Simulation summary

Q: What does DFT (r2SCAN) give for interstitial Cu in monoclinic HfO2 in P21/c (charge -1)?
A: The mean QTAIM charge q(O) of 2 atoms 2.8 Å from the centre of the defect is -1.30 e, the Bader effective charge of an individual O atom at a distance of 2.9 Å from the defect center is -1.36 e, the Bader effective charge of an individual Hf atom at a distance of 3.0 Å from the defect center is 2.65 e, the Bader effective charge of an individual O atom at a distance of 3.0 Å from the defect center is -1.36 e, the Bader effective charge of an individual O atom at a distance of 3.2 Å from the defect center is -1.30 e and the Bader effective charge of an individual O atom at a distance of 4.3 Å from the defect center is -1.30 e.

Q: What does r2SCAN on r2SCAN+rVV10 geometries give for an O atom (bonded to Ru, and to Si of the surface) of intact adsorbed RuO4 on dried a-SiO$_2$ with strained, exposed Si atoms and 1.4 free OH groups per nm² (coverage 0.69 per nm²) (remark: one small patch, and a learned potential made the glass; the surface is metastable, as it has a lower form; less sure, as electrons probably drifted into a level that the hole pulls down)?
A: The final-state Bader charge of O, including the core-hole charge is -0.66 e and the Bader electrons gained by the adsorbate upon core-hole creation (overestimates the charge transfer) is 0.42.